Simulation summary

Calculations on a surface Zn atom (bonded to 3 O, and to N of the adsorbate; 1.0 Å below the adsorbate-free surface's top heavy atom) beside intact adsorbed HfCp(NMe2)3 on hydroxyl-covered wurtzite-type ZnO(0001) bearing 5.6 bridge-bonded OH groups per square nanometer (θ = 0.92 nm⁻²) with r²SCAN on r²SCAN+rVV10 geometries (remark: the slab has an unscreened polarization field; partly dissociated, with a bond stretched by over 18%; a bond of the surface opens) yield a Bader charge on Zn in the ground state of 1.25 e.